near-interface Si_C defect in SiO2/4H-SiC(1-100), at a depth of 0.2 Å in amorphous SiO2 from interface 2, with 1 O and 3 Si nearest neighbors by DFT-HSE06 (remark: one site in one model; this method missed its lab check) → isotropic Si-29 hyperfine coupling of the atom with the most spin (charge state -1) -489.8 MHz
S on Si's site with added H near the interface of pseudomorphic Si0.75Ge0.25 on Si(001), Si side of interface 1, d = 3.4 Å by DFT-HSE06 (remark: one site in one model; this method missed its lab check) → isotropic Si-29 hyperfine coupling of the atom with the most spin (charge state 0) -65.9 MHz
dangling bond on a Si atom bonded to three N, with S added, near the interface of SiO2 on Si3N4, 6.8 Å from interface 1 on the amorphous Si3N4 side by DFT-HSE06 (remark: one site in one model; the passivant also bonds to other atoms; its rebonding leaves an atom further out short of a bond; this method missed its lab check) → isotropic Si-29 hyperfine coupling of the atom with the most spin (charge state 0) -872.6 MHz
silicon vacancy (V_Si) in the vicinity of the Si(111)-SiO2 interface, 8.0 Å into the Si from interface 1, Si coordination 4 by DFT-HSE06 (remark: one site in one model; this method missed its lab check) → isotropic Si-29 hyperfine coupling of the atom with the most spin (charge state -1) -417.5 MHz
Si vacancy containing 2 H atoms close to the interface between Si4O5N2 and the underlying Si(001), Si side of interface 1, d = 3.4 Å by DFT-HSE06 (remark: one site in one model; this method missed its lab check) → isotropic Si-29 hyperfine coupling of the atom with the most spin (charge state +1) -122.9 MHz